Calculated properties

When a defect pair of a strontium dopant on a hafnium site and a tin dopant on a hafnium site in baddeleyite-type HfO$_2$ (charge -1, spin 1/2, about C1 symmetry) is calculated with HSE06 (remark: this charge is never the stable one), the net spin on all the Hf atoms is -0.02 electrons, the net spin on all the O atoms is 1.01 electrons, the net spin on all the Sn atoms is -0.01 electrons and the net spin on all the Sr atoms is 0.01 electrons.
We ran r2SCAN on HSE06 geometries on a titanium dopant on a hafnium site in zircon-type HfSiO$_4$ (charge -1, spin 1/2, about D2d symmetry) and found that its net spin on all the Hf atoms is 0.01 electrons, its net spin on all the O atoms is 0.06 electrons, its net spin on all the Si atoms is 0.01 electrons and its net spin on all the Ti atoms is 0.92 electrons.
When a defect pair of a phosphorus dopant on a silicon site and a hafnium dopant on a silicon site in α-quartz SiO$_2$ (charge 0, spin 1/2, about C1 symmetry) is calculated with PBEsol on HSE06 geometries (remark: this charge is never the stable one), the net spin on all the Hf atoms is 0.00 electrons, the net spin on all the O atoms is 0.44 electrons, the net spin on all the P atoms is 0.52 electrons and the net spin on all the Si atoms is 0.03 electrons.
We ran HSE06 on W on Hf's site next to a vacancy of Hf in HfZrO4 (Pc) (polar orthorhombic phase, Hf and Zr in alternate (001) planes, charge -1, spin 1/2, about C1 symmetry) (remark: this charge is never the stable one) and found that its net spin on all the Hf atoms is -0.01 electrons, its net spin on all the O atoms is 1.02 electrons, its net spin on all the W atoms is 0.00 electrons and its net spin on all the Zr atoms is -0.01 electrons.
When a defect pair of a nitrogen dopant on an oxygen site and a hafnium dopant on a zirconium site in m-ZrO$_2$ (charge 0, spin 1/2, on the O site with 3 Zr at a mean 2.09 Å, about C1 symmetry) is calculated with PBEsol on HSE06 geometries (remark: this charge is never the stable one), the net spin on all the Hf atoms is 0.00 electrons, the net spin on all the N atoms is 0.76 electrons, the net spin on all the O atoms is 0.24 electrons and the net spin on all the Zr atoms is 0.01 electrons.